With LDA, we obtain for zinc metastannate (ZnSnO3) (C2/m, no. 12) a CBM effective mass of 0.13 m_e. With LDA, we obtain for GeSiO4 (Cmmm, no. 65) (uniaxial [010] strain of +2%) a volume of 8.5 Å³ per atom. With rSCAN, we obtain for Hf2CN (R-3m, no. 166) (uniaxial [100] strain of +1%) an electronic density of states near the Fermi level (within about 0.2 eV) of 0.215 states/eV per atom and a ⟨v_F⟩ of 9.245 10⁵ m/s. Calculations on CuTlSe2 (I-42d) (+0.75% biaxial strain in the (001) plane) with PBE+D3(BJ) yield a strain energy of 0.553 meV per atom and an average in-plane stress (tensile positive) of 0.346 GPa. Calculations on Cu2AsF (P-4m2) with PBE (remark: without LO-TO splitting) yield an ω_max(Γ) of 267 cm-1. With GFN1-xTB (tight binding), we obtain for GeSi2N4 (Pm, no. 6) (+2.4% biaxial strain parallel to (001), zero out-of-plane strain) a directional harmonic mean hole mass ⟨1/m_h*⟩⁻¹ of 1.955 m_e, a strain energy of 15.25 meV per atom and an average in-plane stress (tensile positive) of 8.330 GPa. Calculations on AlTiO3 (R3c, no. 161) with SevenNet-l3i5 (machine-learned potential) yield a Voigt–Reuss–Hill shear modulus of 79.75 GPa, a Hill-averaged Young's modulus of 212.3 GPa, an elastic tensor component C11 of 344.9 GPa, an elastic tensor component C12 of 183.5 GPa, an elastic tensor component C13 of 136.8 GPa and an elastic tensor component C33 of 296.7 GPa. Calculations on Ga4P3N (P-43m, no. 215) with PBE (remark: doubtful) yield an electronic density of states near the Fermi level (within about 0.2 eV) of 0.023 states/eV per atom.